compound & symmetry & method & remark & result \\
\hline
CsGdMo$_{2}$O$_{8}$ & P2/c, no. 13 & r2SCAN & - & elastic constant (C46) 3.5 GPa \\
Ca$_{2}$Cu & C2/m, no. 12 & r2SCAN & - & width of hyperbolic range 0.00 eV; mean interband ε2 from 800 to 2500 nm 33 \\
C$_{5}$H$_{8}$N$_{4}$O$_{3}$ & P2$_{1}$, no. 4 & r2SCAN+rVV10 & - & bulk modulus 16 GPa \\
Cu$_{4}$MgSb$_{2}$ & P4$_{2}$/mnm, no. 136 & r2SCAN & - & unscreened plasma energy of free electrons 3.72 eV; least unscreened plasma energy over polarisations 3.07 eV; lowest plasmon 15.09 eV; sunlight absorbed by an opaque piece 43 %; daylight through a 10 nm film 18 %; width of hyperbolic range 0.00 eV \\
Na$_{6}$OSe$_{2}$ & P-3m1, no. 164 & r2SCAN & - & quadrupole coupling size (O) 2.29 MHz; highest NQR line (O) 0.686 MHz; field gradient Vzz (Se) 0.33 ×10²¹ V/m²; field gradient's asymmetry (Se) 0.00 \\
Rb$_{3}$S$_{6}$Sn$_{2}$U & C2/m, no. 12 & r2SCAN+rVV10 & - & sizes of spin moments (with spin-orbit coupling, U) 1.12 μB \\
C$_{4}$H$_{7}$N$_{3}$O$_{3}$ & P2$_{1}$/c, no. 14 & r2SCAN+rVV10 & - & nearest neighbours (H–N) 1.05 Å; nearest neighbours (C–H) 1.07 Å; nearest neighbours (O–N) 1.24 Å; nearest neighbours (C–N) 1.33 Å \\
RbIn(SO4)2 & C2/m & HSE06 & - & calculated band gap 6.0 eV \\
Ag$_{2}$InSn & P4/mmm, no. 123 & r2SCAN & - & permittivity at 633 nm (ε1) -23; permittivity at 633 nm (ε2) 15 \\
AuCu$_{2}$MgSc$_{4}$ & R-3m, no. 166 & r2SCAN & - & nearest neighbours (Sc–Cu) 2.79 Å; nearest neighbours (Sc–Au) 2.81 Å; nearest neighbours (Sc–Mg) 2.95 Å \\
Sc$_{3}$Se$_{4}$ & C2/m, no. 12 & r2SCAN & metallic, and in good metals electrons carry most of the heat & electronic thermal conductivity by Wiedemann Franz at 300 K 20 W/(m K); bulk over shear modulus 1.40; longitudinal sound speed 4.95 km/s; transverse sound speed 2.99 km/s; mean sound speed 3.31 km/s; Debye temperature 347 K; minimum lattice thermal conductivity 0.75 W/(m K) \\
alpha-NaAlO2 & R-3m & r2SCAN & - & gap slope with pressure 73.4 meV/GPa; calculated gap slope with log volume -10.9 eV; calculated least direct gap slope with log volume -10.3 eV; hydrostatic bulk modulus 148 GPa \\
LaZn2Al2 & I4/mmm & r2SCAN & - & reflectance (450 nm) 59 %; reflectance (550 nm) 57 %; reflectance (633 nm) 55 %; reflectance (650 nm) 55 % \\
La2NiO4 & Cmce & r2SCAN+U & - & bulk modulus 141 GPa \\
Li$_{2}$MnS$_{6}$Ti$_{2}$ & C2/m, no. 12 & r2SCAN shifted to the HSE06 gap & - & calculated onset above band gap 0.15 eV; onset of direct absorption at 10 per μm 1.13 eV; direct absorption at 589 nm 12 per μm; efficiency of an ideal solar cell 0.5 μm thick by direct absorption 26.5 % \\
Fe$_{5}$HoP$_{3}$ & Pnma, no. 62 & r2SCAN & - & mean Bader basin volume (Ho) 14.2 Å³; mean Bader basin volume (Fe) 10.9 Å³; mean Bader basin volume (P) 16.6 Å³ \\
Bi2SbTe3 & P-3m1 & r2SCAN+rVV10 & - & permittivity at 633 nm (ε1) 1.7; permittivity at 633 nm (ε2) 58 \\
AtBa$_{2}$P & R-3m, no. 166 & r2SCAN+rVV10 & - & formation energy -1.6 eV per atom \\
CaClCuO$_{3}$Sm & P4/nmm, no. 129 & r2SCAN+U & - & field gradient Vzz (Ca) 0.37 ×10²¹ V/m²; field gradient's asymmetry (Ca) 0.00; quadrupole coupling size (Ca) 0.368 MHz; highest NQR line (Ca) 0.079 MHz; field gradient Vzz (Cu) -7.68 ×10²¹ V/m²; field gradient's asymmetry (Cu) 0.00 \\
CdO$_{3}$V & Pnma, no. 62 & r2SCAN+U & - & formation energy -2.1 eV per atom \\
C$_{12}$H$_{18}$BrN$_{4}$O$_{3}$Re & P-1, no. 2 & r2SCAN+rVV10 & - & electron effective mass 9.20 electron masses \\
Fr2TiTe3O12 & R-3m & r2SCAN & - & mean Bader charge (Fr) 0.93 e; mean Bader charge (Ti) 2.41 e; mean Bader charge (Te) 3.50 e; mean Bader charge (O) -1.23 e \\
C$_{15}$H$_{11}$N$_{3}$O$_{3}$ & Cc, no. 9 & r2SCAN+rVV10 & - & nearest neighbours (H–N) 1.02 Å; nearest neighbours (C–H) 1.07 Å; nearest neighbours (C–C) 1.21 Å; nearest neighbours (O–N) 1.23 Å; nearest neighbours (C–O) 1.24 Å; nearest neighbours (C–N) 1.36 Å \\
NiSb2 & Pnnm & r2SCAN & - & permittivity at 633 nm (ε1) 3.6; permittivity at 633 nm (ε2) 38 \\